Simulation summary

A neutral C vacancy (site 2 of 2) in Ti6TaAlC4 [P-6m2] (48-atom cell, from the pure elements) was studied in PET-OMAD-S (machine-learned potential), where its formation energy E_f equals 2.1 eV. A neutral Ni vacancy defect (site 1 of 3) in orthorhombic TaRhNi2 [#38] (supercell size: 32 atoms, reference: pure elements) was studied in r²SCAN, where its formation energy E_f equals 2.0 eV. Within GAM, a neutral O vacancy defect in orthorhombic Rb7Au5O2 [#71] (supercell size: 28 atoms, reference: pure elements) (remark: doubtful: it includes the strain energy of another functional's geometry) is found to have a formation energy E_f of 3.1 eV. Within DFT-LDA, a neutral Al-on-Se antisite defect in tetragonal copper aluminum diselenide [#84] (supercell size: 32 atoms, reference: pure elements) (remark: doubtful: it includes the strain energy of another functional's geometry) is found to have a formation energy E_f of 3.0 eV. A neutral Y vacancy in SrYGa [P4/nmm] (24-atom cell, from the pure elements) was studied in r2SCAN+SOC (remark: doubtful: it includes the strain energy of another functional's geometry), where its formation energy E_f equals 2.4 eV. A neutral Zn-on-Cd antisite in CdZn2SSe2 [I-4m2] (30-atom cell, from the pure elements) was studied in GGA-PBEsol, where its formation energy E_f equals -0.2 eV. Within r²SCAN, a neutral W-on-Ta antisite defect (site 1 of 3) in orthorhombic Ta3NbW2Ru2 [#25] (supercell size: 32 atoms, reference: pure elements) is found to have a formation energy E_f of 0.9 eV. Within r²SCAN, a neutral Ti vacancy (site 1 of 4) in Ti4TaRu3Cu2 [Cm] (30-atom cell, from the pure elements) is found to have a formation energy E_f of 2.8 eV. A neutral Se vacancy defect (3-fold site) in tetragonal Co4AgSe8 [#119] (supercell size: 26 atoms, reference: pure elements) was studied in r²SCAN, where its formation energy E_f equals 1.8 eV. Within PET-MAD-S 1.6 (machine-learned potential), a neutral Ge vacancy defect in tetragonal Si3C2Ge [#115] (supercell size: 48 atoms, reference: pure elements) is found to have a formation energy E_f of -1.3 eV. A neutral Zr-on-Hf antisite defect in monoclinic HfZrS2Se2 [#11] (supercell size: 24 atoms, reference: pure elements) was studied in optB88-vdW (remark: doubtful: it includes the strain energy of another functional's geometry), where its formation energy E_f equals 0.1 eV. Within GGA-PBEsol, the neutral Li self-interstitial in trigonal LiTl2GaF6 [#164] (supercell size: 30 atoms, reference: pure elements) is found to have a formation energy E_f of 0.1 eV. A neutral As vacancy defect (site 1 of 3) in rhombohedral In6PAs5 [#146] (supercell size: 24 atoms, reference: pure elements) was studied in r2SCAN+D4, where its formation energy E_f equals 2.9 eV. A neutral Ca vacancy (site 2 of 3) in Ca5In [P4/mmm] (24-atom cell, Ca-rich) was studied in HSE (remark: doubtful: it includes the strain energy of another functional's geometry), where its formation energy E_f equals 1.4 eV. Within DFT-LDA, a neutral O interstitial in monoclinic CaSb3 [#12] (32-atom supercell, Sb-rich conditions) (remark: doubtful: it includes the strain energy of another functional's geometry) is found to have a formation energy E_f of -3.1 eV. Within HSE06+D3(BJ), a neutral He interstitial in monoclinic tellurium tetrabromide [#15] (30-atom supercell, Te-rich conditions) (remark: doubtful: it includes the strain energy of another functional's geometry) is found to have a formation energy E_f of 0.2 eV. Within r2SCAN+SOC, a neutral Si-on-Sn antisite defect in monoclinic GeSi3C3Sn [#5] (supercell size: 32 atoms, reference: pure elements) is found to have a formation energy E_f of -1.0 eV. Within r²SCAN, a neutral Ba interstitial in Ba2Pt6AlP [R-3m] (30-atom cell, from the pure elements) is found to have a formation energy E_f of 2.8 eV. A neutral H interstitial in monoclinic CsC2O2 [#12] (supercell size: 40 atoms, reference: pure elements) was studied in r²SCAN, where its formation energy E_f equals 1.6 eV. A neutral Hf-on-Sb antisite defect in half-Heusler HfRuSb (supercell size: 24 atoms, reference: pure elements) was studied in PBEsol+SOC, where its formation energy E_f equals 0.3 eV. A neutral Zn vacancy defect in trigonal BaCaZn2Ge2 [#164] (supercell size: 24 atoms, reference: pure elements) was studied in DFT-LDA (remark: doubtful: it includes the strain energy of another functional's geometry), where its formation energy E_f equals 1.3 eV. Within HSE, the neutral Pt self-interstitial in tetragonal Pt5AlSn [#123] (supercell size: 28 atoms, reference: pure elements) (remark: doubtful: it includes the strain energy of another functional's geometry) is found to have a formation energy E_f of 0.2 eV. A neutral B interstitial in hexagonal Ca2PtAl3 [#194] (supercell size: 36 atoms, reference: pure elements) was studied in HSE (remark: doubtful: it includes the strain energy of another functional's geometry), where its formation energy E_f equals 1.9 eV. A neutral Ta vacancy defect (14-fold site) in monoclinic Zr2Ta3Si4 [#14] (supercell size: 36 atoms, reference: pure elements) was studied in rev-vdW-DF2 (remark: doubtful: it includes the strain energy of another functional's geometry), where its formation energy E_f equals 3.1 eV. Within HSE, a neutral Pd-on-Pt antisite defect in cubic Sc2PtPd [#225] (supercell size: 32 atoms, reference: pure elements) (remark: doubtful: it includes the strain energy of another functional's geometry) is found to have a formation energy E_f of 0.8 eV. A neutral Mn vacancy defect in monoclinic Mg2MnSe3 [#8] (supercell size: 30 atoms, reference: pure elements) was studied in PET-OMat-S (machine-learned potential) (remark: not the ground state), where its formation energy E_f equals 2.4 eV. A neutral Cu vacancy defect in monoclinic RbNaCuP [#11] (supercell size: 32 atoms, reference: pure elements) was studied in SevenNet-l3i5 (machine-learned potential) (remark: doubtful: it relaxed to a cell whose proportions differ from the given one's by over 8%), where its formation energy E_f equals 0.7 eV. Within PET-OMAD-S (machine-learned potential), a neutral C vacancy defect (next to 6 Ti) in rhombohedral Ti7MoC4 [#160] (supercell size: 24 atoms, reference: pure elements) is found to have a formation energy E_f of 2.9 eV. Within PET-OMAD-S (machine-learned potential), a neutral Ga-on-P antisite defect (site 1 of 2) in monoclinic Ga8P2As3Sb3 [#6] (supercell size: 32 atoms, reference: pure elements) is found to have a formation energy E_f of 1.6 eV. A neutral Sb vacancy defect (site 2 of 2) in rhombohedral Ga3PSb2 [#146] (supercell size: 24 atoms, reference: pure elements) was studied in SevenNet-0 (machine-learned potential), where its formation energy E_f equals 1.3 eV. A neutral Ti-on-In antisite defect in tetragonal Hf2TiInN [#123] (supercell size: 30 atoms, reference: pure elements) was studied in TM, where its formation energy E_f equals 0.0 eV. Within PBEsol+D3(BJ), a neutral F interstitial in monoclinic Bi2Sb2Se3Te3 [#12] (supercell size: 30 atoms, reference: pure elements) (remark: doubtful: it includes the strain energy of another functional's geometry) is found to have a formation energy E_f of -2.0 eV.